First-principles data

formula; space group; case; functional; remark; result
NbRhP (niobium rhodium phosphide); Pnma; neutral niobium on the rhodium site, 24-atom cell, μ_i = μ_i(pure element); TPSS; doubtful: it includes the strain energy of another functional's geometry; defect formation energy 0.96 eV
CuNi3O4 (copper nickel oxide); Fmmm; -; r²SCAN-L; doubtful: it includes the strain energy of another functional's geometry; energy of mixing from CuO and NiO in the P42/mmc structure -0.248 meV/atom